| Compound | Space group | System | Method | Remark | Result |
|---|---|---|---|---|---|
| orthorhombic ZnAlON | Pmc2₁ | (0 1 0) surface plane | r²SCAN+rVV10 | - | ionization potential 5.78 eV |
| double perovskite La₂NiTiO₆ | - | - | PBEsol, quasi-harmonic to first order | - | mean linear thermal expansion at 300 K by PBEsol 7.7 10⁻⁶/K; mean linear thermal expansion from 300 to 1000 K by PBEsol 9.0 10⁻⁶/K; mean Grüneisen parameter at 300 K by PBEsol 1.32; thermal pressure coefficient at 300 K by PBEsol 3.76 MPa/K |
| Ba3AlP3 | Cmce | - | HSE06 | - | calculated band gap 1.35 eV |
| orthorhombic CaBeSe₂ | Fdd2 | - | r2SCAN | - | formation energy -1.47 eV per atom |
| BiIn2Te3 | P-3m1 | - | r²SCAN+rVV10 | - | density 7.17 g/cm³; energy above competing phases 54 meV/atom; cohesive energy 2.85 eV/atom; states at Fermi level 0.40 per eV per atom |
| orthorhombic InS | - | - | strained cells' levels (r²SCAN, without spin-orbit coupling) | - | holes' deformation potential 2.4 eV |
| tetragonal Sr₄BiNTe | I4mm | - | r²SCAN+rVV10 | - | volume 31.4 Å³ per atom |
| scheelite SrWO₄ | I4₁/a | - | HSE06 | - | calculated least direct gap 6.05 eV |
| hexagonal HfZrTi₁₀ | P-6m2 | - | r2SCAN | - | net magnetic moment 0.00 μB per atom |
| BaSi4O9 | P-6c2 | - | r2SCAN | - | bulk modulus 147 GPa |
| cubic ordered Ga₀.₈₇₅Al₀.₁₂₅P | F-43m | - | r2SCAN | - | net magnetic moment 0.00 μB per atom |
| triclinic TlSeS₂ | P1 | - | r²SCAN+rVV10 | - | volume 28.1 Å³ per atom |
| orthorhombic ordered BiTe₀.₅Se₂.₅ | Cmcm | - | r²SCAN+D4 | - | volume 33.9 Å³ per atom |
| orthorhombic Hf₃GeC | Cmcm | (0 1 1) surface plane | r2SCAN | - | surface energy 2.12 J/m² |
| monoclinic MgHg₂Te₃ | Cc | - | Boltzmann equation in r²SCAN+rVV10 | - | ratio of the best direction's lattice thermal conductivity to the worst's at 300 K by the Boltzmann equation in r2SCAN 1.25; lattice thermal conductivity in its worst direction at 300 K by the Boltzmann equation in r2SCAN 0.40 W/(m K); mean width of the phonons, as a share of their frequency, at 300 K by the Boltzmann equation in r2SCAN 7.57 %; mean lattice thermal conductivity at 300 K by the Boltzmann equation in r2SCAN 0.44 W/(m K) |
| trigonal CaMg₅Sb₄ | P-3m1 | temperature: 900, bands: hse06, doping: 19 | Boltzmann transport at a constant relaxation time (r²SCAN's bands fitted to HSE06's, with spin-orbit coupling) | - | Seebeck coefficient with 10¹⁹ electrons per cm³ at 900 K from the bands alone -416 μV/K; conductivity mass with 10¹⁹ electrons per cm³ at 900 K 0.34 mₑ; complexity factor with 10¹⁹ electrons per cm³ at 900 K 4.5; peak power factor with electrons at 900 K for 10 fs 47.6 μW/(cm K²); peak power factor with electrons at 900 K for 10 fs along the best axis 68.7 μW/(cm K²); ratio of the best axis's peak power factor with electrons at 900 K to the worst axis's at that doping 12.4 |
| rhombohedral Mg₃In | R-3m | - | r2SCAN | - | density 3.51 g/cm³; energy above competing phases -9 meV/atom; cohesive energy 2.00 eV/atom; states at Fermi level 0.40 per eV per atom |
| monoclinic LaV₃O₉ | P2₁/m | - | r2SCAN | - | lattice thermal conductivity in its best direction at 300 K by the Boltzmann equation in r2SCAN 2.81 W/(m K) |
| K2Cu9CdV6O26 | Pm | - | r²SCAN+U | - | bulk modulus 97 GPa |
| clinokurchatovite (CaMgB₂O₅) | - | gap: HSE06, wavelength: 589, thickness: 500 | r²SCAN with independent particles and HSE06's gap | - | spread of the onset of absorption between polarisations 0.37 eV; absorption coefficient at 589 nm 0.00 per μm; limiting solar efficiency of a film 500 nm thick 0.0 %; electronic permittivity by independent particles 2.73; Abbe number 73.2 |
| Pd5GeSb | P4/mmm | gap: HSE06 | r²SCAN, with independent particles | - | thickness for an optical density of 3 at 193 nm 66 nm; film's refractive index n at 193 nm 1.64; film's extinction coefficient k at 193 nm 1.64 |
| tetragonal BaLaMgRuO₆ | I-4 | (1 0 3) surface plane | r2SCAN | - | surface energy 1.35 J/m² |
| rhombohedral As₂Te₂Se | R-3m | - | r²SCAN+rVV10 | - | volume 26.7 Å³ per atom |
| orthorhombic MgSnAsP | I2₁2₁2₁ | - | r2SCAN | - | electronic permittivity by r2SCAN 8.83 |
| orthorhombic Mg₂GaAsN₄ | Pmn2₁ | - | HSE06 | - | volume 11.7 Å³ per atom |
| orthorhombic HoCoSi₂ | Cmcm | (1 5 0) surface plane, spin polarisation off | r2SCAN | - | surface energy 1.64 J/m² |
| monoclinic NiSiO₃ | C2/c | - | HSE06 | without scattering by spins | lattice thermal conductivity along a at 300 K by the Boltzmann equation in HSE06 4.08 W/(m K); lattice thermal conductivity along b at 300 K by the Boltzmann equation in HSE06 3.30 W/(m K); lattice thermal conductivity along c at 300 K by the Boltzmann equation in HSE06 7.68 W/(m K); mean lattice thermal conductivity with one isotope of each element at 300 K by the Boltzmann equation in HSE06 5.12 W/(m K); lattice thermal conductivity in its best direction at 300 K by the Boltzmann equation in HSE06 7.94 W/(m K) |
| tetragonal Cu₃InTe₄ | P-4m2 | temperature: 300 | HSE06 | without scattering by electrons; metallic, and in good metals electrons carry most of the heat; the lattice part leaves out scattering by electrons, so may be too high | lattice thermal conductivity in its best direction at 300 K by the Boltzmann equation in HSE06 4.00 W/(m K); mean lattice thermal conductivity with one isotope of each element at 300 K by the Boltzmann equation in HSE06 3.49 W/(m K); lattice thermal conductivity along a at 300 K by the Boltzmann equation in HSE06 4.00 W/(m K); lattice thermal conductivity along b at 300 K by the Boltzmann equation in HSE06 4.00 W/(m K); lattice thermal conductivity along c at 300 K by the Boltzmann equation in HSE06 2.34 W/(m K) |
| cubic Cs₂HgAsI₆ | Fm-3m | - | r²SCAN+rVV10 | - | density 5.25 g/cm³; energy above competing phases 51 meV/atom; cohesive energy 2.27 eV/atom; states at Fermi level 0.19 per eV per atom |
| orthorhombic InGaS₃ | Cmc2₁ | - | HSE06+D3 | - | net magnetic moment 0.00 μB per atom |
| orthorhombic Mg₂Cd₃TeS₄ | Cmc2₁ | - | r2SCAN | - | net magnetic moment 0.00 μB per atom |
| tetragonal Sr₂Rh₆P₅ | I4/mmm | - | r2SCAN | - | shear modulus 51 GPa; Young's modulus 132 GPa |